DFT results

Pt₂S₂SeTe [Pm], applied [010]–[100] shear of +1.5% by rVV10 → lowest zone-center optical phonon frequency (negative if imaginary) 92.53 cm-1
Ag₃Pd [Pm3̄m] by HSE06 → lowest zone-center optical phonon frequency (negative if imaginary) 113.3 cm-1
CrFe₂Pd₂ [I4/mmm], under 3 GPa by PBEsol (remark: doubtful) → lowest zone-center optical phonon frequency (negative if imaginary) 104.1 cm-1
Ca₄Pt₂FeNiN₂ [I4/mmm], (001) in-plane biaxial strain of -1.6% by MACE-MPA-0 (machine-learned potential) → lowest zone-center optical phonon frequency (negative if imaginary) 41.07 cm-1
BaSr2NiSi2O8 [P-3m1] by HSE06 → lowest zone-center optical phonon frequency (negative if imaginary) 45.73 cm-1
GeBi₄Te₇ [P3̄m1], -2.4% uniaxial deformation along [112̄0] by r2SCAN+rVV10 → lowest zone-center optical phonon frequency (negative if imaginary) 10.71 cm-1
HfWGa [Imma] by PBEsol → lowest zone-center optical phonon frequency (negative if imaginary) 98.33 cm-1, e-ph coupling constant 0.417, electronic mean free path ℓ at 300 K 5.039 nm
In₂PSb [R3m] by PBEsol → lowest zone-center optical phonon frequency (negative if imaginary) 27.66 cm-1
Ca₂AlBiO₆ [I4/m] by PBEsol → lowest zone-center optical phonon frequency (negative if imaginary) -156.3 cm-1, average ε_∞ 4.920, isotropically averaged refractive index n(λ → ∞) 2.218
HfZr₂SiC₄ [P3m1], (112̄0) in-plane biaxial strain of +0.75% by r2SCAN → lowest zone-center optical phonon frequency (negative if imaginary) 51.13 cm-1
Ca₂SnS₃ [P3̄m1] by PBEsol (remark: doubtful) → lowest zone-center optical phonon frequency (negative if imaginary) 64.19 cm-1
LiO (dilithium peroxide) [P4₂/mnm], +0.8% uniaxial deformation along [100] by HSE06 → lowest zone-center optical phonon frequency (negative if imaginary) 136.5 cm-1
fluorite-type PtSn₂ [Fm3̄m], (111) in-plane biaxial strain of +1% by r2SCAN → lowest zone-center optical phonon frequency (negative if imaginary) 121.8 cm-1
RbHgScF₆ [P312], +2.4% strain along the [112̄0] axis, no transverse cell relaxation by PBEsol → lowest zone-center optical phonon frequency (negative if imaginary) 54.61 cm-1, average ε_∞ 2.246, isotropically averaged refractive index n(λ → ∞) 1.499
Sc₂HfN₂ [R3̄m] by HSE06+D3(BJ) → lowest zone-center optical phonon frequency (negative if imaginary) 164.5 cm-1
PbSi₄C₅ [R3m] by r2SCAN → lowest zone-center optical phonon frequency (negative if imaginary) 79.86 cm-1, isotropic average of the lattice thermal conductivity tensor at 300 K 111.6 W/(m K), phonon thermal conductivity perpendicular to the c-axis at 300 K 154.8 W/(m K), average κ_L at 300 K (isotopically pure) 119.9 W/(m K)
Cu₂As [Fm3̄m] by PBEsol → lowest zone-center optical phonon frequency (negative if imaginary) 136.9 cm-1, e-ph coupling constant 0.465, electronic mean free path ℓ at 300 K 8.026 nm
ReB2-type ruthenium diboride, +2% uniaxial deformation along [0001] by HSE06 → lowest zone-center optical phonon frequency (negative if imaginary) 178.5 cm-1
BaLi₂HfSe₃S [Cm] by r2SCAN → lowest zone-center optical phonon frequency (negative if imaginary) 67.83 cm-1, average ε_∞ 4.825, isotropically averaged refractive index n(λ → ∞) 2.197
L21 TiCo₂Al, +3.6% equibiaxial strain in (001), other strain components zero by PBEsol → lowest zone-center optical phonon frequency (negative if imaginary) 190.3 cm-1
In5Al2As5Sb2 [R3m] by r2SCAN → lowest zone-center optical phonon frequency (negative if imaginary) 24.77 cm-1, isotropic average of the lattice thermal conductivity tensor at 300 K 11.02 W/(m K), phonon thermal conductivity perpendicular to the c-axis at 300 K 12.92 W/(m K), κ_L along the c axis at 300 K 7.223 W/(m K), average κ_L at 300 K (isotopically pure) 11.06 W/(m K)
Hf₂SnPtTe₈ [P3m1] by rVV10 → lowest zone-center optical phonon frequency (negative if imaginary) 13.29 cm-1
ScPdNi₄ [F4̄3m], -1.5% uniaxial deformation along [110] by r2SCAN → lowest zone-center optical phonon frequency (negative if imaginary) 126.6 cm-1
SrYCd₄ [I4̄m2], lattice parameters set to SrYGa₄ values by SevenNet-0 (machine-learned potential) → lowest zone-center optical phonon frequency (negative if imaginary) -82.89 cm-1